How well do first-principles methods describe orthorhombic PrCrO3?

Density: calculated: r2SCAN+U 6.85 g/cm³; r2SCAN+rVV10 6.94 g/cm³ | lab: 6.949 g/cm³ (perovskite, from unit-cell volume)